{"compound": "Pd2Pt2GeSi3", "space_group": "Pm, No. 6", "system": "neutral Pt-site vacancy (next to 2 Ge, 4 Pd and 4 Si), 32 atoms per supercell, pure elements as reference", "method": "r²SCAN", "remark": "doubtful: it includes the strain energy of another functional's geometry", "E_form [eV]": 2.4}
{"compound": "CuAsN2", "space_group": "I-42d, No. 122", "system": "(110)-oriented surface, 4.8 Å thick layer", "method": "DFT-LDA", "E_surf [J/m2]": 1.0}
{"compound": "GaAl5Sb5As", "space_group": "Pm, No. 6", "method": "GGA-PBEsol", "average volume per atom [Å³ per atom]": 28}
{"compound": "beta-Ge3N4", "space_group": "P63/m", "system": "Sb substituting for Ge, 1 in 12", "method": "GGA-PBEsol", "calculated maximum gap around the Fermi energy [eV]": 1.208, "calculated HOMO-LUMO energy gap ΔEHL [eV]": 0.000}
{"compound": "ZnCd2Ga2GeO8", "space_group": "Cm, No. 8", "method": "GGA-PBE", "remark": "doubtful", "hole eff. mass (directional harmonic avg.) [m0]": 2.829}
{"compound": "Fe4Ni", "space_group": "I4/m", "system": "(110) surface, 13.3 Å film", "method": "GGA-PBEsol", "E_surf [J/m2]": 3.0}
{"compound": "MoSSe", "space_group": "P-3m1, No. 164", "system": "ultrathin sheet, N = 3 layers", "method": "PBE+D3(BJ)", "calculated lowest direct band-gap energy E_dir [eV]": 1.047}
{"compound": "Zr2CO", "space_group": "R-3m, No. 166", "system": "neutral C-site vacancy, 28-atom supercell", "method": "GGA-PBEsol", "average DOS within approximately ±0.4 eV of the Fermi level [states/eV per atom]": 0.401}
{"compound": "PdNi2", "space_group": "P-3m1", "system": "neutral Pd-on-Ni antisite, 27-atom cell, Ni-rich", "method": "GGA-PBEsol", "E_form [eV]": -0.3}
{"compound": "As4S3Se3", "system": "neutral Se vacancy (site 3 of 3) in a sheet, 30-atom cell, from the pure elements", "method": "r²SCAN+rVV10", "remark": "doubtful: it includes the strain energy of another functional's geometry", "E_form [eV]": 1.0}
{"compound": "TaMoS2Se2", "space_group": "P-6m2, No. 187", "system": "neutral Se on the Ta site, 24 atoms per supercell, pure elements as reference", "method": "PBE+D3(BJ)", "E_form [eV]": 4.8}
{"compound": "HfZrMo4", "space_group": "F-43m", "system": "neutral Zr-on-Hf antisite, 24-atom cell, from the pure elements", "method": "GGA-PBE", "E_form [eV]": 0.1}
{"compound": "Mg8ZnCdO10", "space_group": "C2/m, No. 12", "method": "revPBE", "hole eff. mass (directional harmonic avg.) [m0]": 2.027}
{"compound": "wurtzite CdSe", "measured": "formation enthalpy -143.1 kJ/mol (α, 298.15 K, selected value from second and third law evaluations, vapour pressure and EMF)", "method": "LAK", "remark": "doubtful: it includes the strain energy of another functional's geometry", "ΔEf [eV atom⁻¹]": -0.8}
{"compound": "TaNbAl6", "space_group": "P4/mmm", "method": "GGA-PBE", "a-axis length [Å]": 3.857, "c lattice constant [Å]": 8.604}
{"compound": "SnPtSSe3", "space_group": "P3m1, No. 156", "system": "P on the Se site (site 1 of 3), substitution level 1/12", "method": "r²SCAN+D3(BJ)-ATM", "remark": "doubtful: it includes the strain energy of another functional's geometry", "substitution energy E_sub [eV]": 0.8}
{"compound": "AgCu2Sn", "space_group": "Pmm2, No. 25", "system": "Zn on the Sn site (site 2 of 2), Zn doping level: 12.5%", "method": "GGA-PBEsol", "average DOS within approximately ±0.4 eV of the Fermi level [states/eV per atom]": 0.274}
{"compound": "Mg3P2", "space_group": "P-3m1", "system": "(10-11) surface, 12.5 Å film", "measured": "bulk Mg3P2 (Ia-3): band gap 1.6 eV (approximate value)", "method": "HSE", "calculated lowest direct band-gap energy E_dir [eV]": 2.153}
{"compound": "Zn3SSeTe", "space_group": "P3m1, No. 156", "system": "(11-20)-oriented surface, 4.1 Å thick layer", "method": "GGA-PBEsol", "ionization energy [eV]": 5.8}
{"compound": "MgTiO3", "space_group": "C2/m, No. 12", "method": "MACE-MPA-0 (machine-learned potential)", "lowest ω_opt(Γ) (< 0 if imaginary) [cm-1]": 105.6}
{"compound": "ZrTiS2Se2", "space_group": "P-3m1", "system": "neutral H interstitial, 24-atom cell", "method": "PBE+D3(BJ)", "largest atomic shift in the host crystal [Å]": 0.098}
{"compound": "B1 YN", "system": "Ti on the Y site, substitution level 1/16", "measured": "undoped YN (Fm-3m): band gap 1.5 eV", "method": "GGA-PBEsol", "calculated maximum gap around the Fermi energy [eV]": 0.224, "calculated HOMO-LUMO energy gap ΔEHL [eV]": 0.000}
{"compound": "CSi7", "space_group": "Cm", "system": "(010) surface, 5.4 Å film", "method": "PW91", "average DOS within approximately ±0.2 eV of the Fermi level [states/eV per atom]": 0.214}
{"compound": "GaAlN2", "space_group": "Cm, No. 8", "system": "neutral Al-site vacancy (site 3 of 3), 24-atom supercell", "method": "GGA-PBEsol", "mean outward relaxation of the nearest neighbours around the defect [Å]": 0.211, "largest atomic shift in the host crystal [Å]": 0.269}